Q: What does DD-PBE0 on HSE06 geometries give for substitutional P on the Ge site next to substitutional Hf on the Ge site (P_{Ge}–Hf_{Ge}) in α-quartz GeO2 (charge 0, spin 1/2, about C1 symmetry, nucleus: Ge with 4 O at 1.73 to 1.75 Å, 3.2 Å from the atom with the most spin) (remark: this charge is never the stable one)?
A: The ⁷³Ge NQCC (eQV_zz/h) is 12.6 MHz and the Voronoi spin population of the atom is 0.014 electrons.